First-principles data

When Pd2InGa (P4/mmm) is calculated with HISS, the lowest ω_opt(Γ) (< 0 if imaginary) is 75.10 cm^-1.
We ran DFT (LDA) on Ca₂HgF₆ (Immm) (biaxially strained by -1.2% in the (001) plane) and found that its strain energy Es is 1.877 meV atom⁻¹ and its mean in-plane stress σ∥ (positive = tensile) is -1.939 GPa.
We ran hybrid DFT (HSE06) on Mg₆GeO₈ (Fm3̄m) (-4.5% (001) biaxial strain, out-of-plane dimension fixed) and found that its calculated min. direct gap is 6.799 eV.
When V₂MoSi (P4₂/mmc) is calculated with DFT (r2SCAN), the electron-phonon resistivity at 300 K is 65.7 uOhm cm.
We ran MS-B86bl on GaAl₂PSb₂ (P3m1) (biaxially strained by +3.6% in the (0001) plane) and found that its atomic volume is 28.4 A^3/atom.
We ran DFT (PBEsol) on K₂GeCl₆ (I4/m) (shear strain of +3% between the [100] and [001] directions) and found that its static dielectric constant ε0 is 7.6.
When ZrIr₂Cu (P4/mmm) is calculated with hybrid DFT (HSE06), the elastic stiffness c13 is 187.4 GPa, the elastic stiffness c33 is 339.9 GPa, the elastic stiffness c44 is 122.6 GPa, the polycrystalline Poisson's ratio ν (Hill average) is 0.301, the longitudinal sound velocity vl (polycrystalline) is 5.022 km/s and the isotropic aggregate VS is 2.681 km/s.
When BaZnTe₂O₇ (Ama2) (biaxially strained by -3% in the (001) plane) is calculated with r²SCAN+D3(BJ)+SOC, the calculated min. direct gap is 2.581 eV.
We ran PBEsol+D3(BJ) on titanium monoselenide (P6₃/mmc) (under uniaxial strain of -1% in the [0001] direction) and found that its lowest ω_opt(Γ) (< 0 if imaginary) is 187.3 cm^-1.
When MgScPtRh (F-43m) is calculated with optPBE-vdW (remark: without LO-TO splitting), the highest Γ-point phonon frequency is 287 cm^-1.
We ran hybrid DFT (HSE06) on In₂STe₂ (I4₁md) and found that its atomic volume is 41.3 A^3/atom.
We ran DFT (LDA) on wolframite-type scandium tantalate and found that its atomic volume is 11.3 A^3/atom.
When TiAu₄Zn₃ (P4/mmm) is calculated with AM05, the formation enthalpy is -0.31 eV per atom.
We ran hybrid DFT (HSE06) on MgTi₂Cu₃ (P4/mmm) and found that its lowest ω_opt(Γ) (< 0 if imaginary) is 101.3 cm^-1.
When K2SrSnTe4 (I-42m) is calculated with PET-MAD-S 1.6 (machine-learned potential) (remark: without LO-TO splitting), the highest Γ-point phonon frequency is 177 cm^-1.
We ran DFT (PBEsol) on ordered Mg₀.₅Hg₀.₅S (R3̄m) (remark: without LO-TO splitting) and found that its highest Γ-point phonon frequency is 383 cm^-1.
We ran MACE-MPA-0 (machine-learned potential) on YCoAl₅ (P4/mmm) (under uniaxial strain of +3% in the [100] direction) (remark: without LO-TO splitting) and found that its highest Γ-point phonon frequency is 370 cm^-1.
When SrAg₂S₂ (I4/mmm) (constrained to the BaAg₂S₂ lattice) is calculated with DFT (PBEsol), the mean nearest-neighbor separation is 2.785 Å and the ⟨dNN⟩ (Sr site, 8-fold coordination) is 3.253 Å.
When Ta2SiGe (P2/m) is calculated with DFT (PBEsol), the polycrystalline Poisson's ratio ν (Hill average) is 0.308, the longitudinal sound velocity vl (polycrystalline) is 4.914 km/s, the isotropic aggregate VS is 2.588 km/s and the Debye temperature ΘD from the average sound velocity is 342.5 K.
We ran DFT (PBEsol) on Ba₂SrLa₄O₉ (R3) and found that its mh* (harmonic average over directions) is 2.791 m_e, its VRH shear modulus G is 31.10 GPa, its Hill Young's modulus EH is 84.25 GPa, its elastic stiffness c11 is 149.6 GPa, its elastic stiffness c12 is 83.57 GPa and its elastic stiffness c13 is 60.77 GPa.
When MgZn5S2Se2Te2 (P1) is calculated with AM05 (remark: doubtful: it includes the strain energy of another functional's geometry), the formation enthalpy is -0.65 eV per atom.
When Cs2ZnO2 (Ibam) is calculated with DFT (r2SCAN) (remark: without LO-TO splitting), the highest Γ-point phonon frequency is 469 cm^-1.
We ran DFT (PBEsol) on ZrTi₂N₃ (P6̄m2) (remark: doubtful) and found that its electron-phonon resistivity at 300 K is 17.5 uOhm cm.
We ran DFT (r2SCAN) on NaCdClBr2 (P21/m) and found that its ⟨dNN⟩ (Na site, 8-fold coordination) is 3.122 Å.